DFT results

With HSE06+D3(BJ), we obtain for IBrCl2 (Cm) (remark: doubtful: the cell and its end members may not have kept one structure) a formation energy referenced to the Cm phases of ICl and BrCl of 17.88 meV/atom.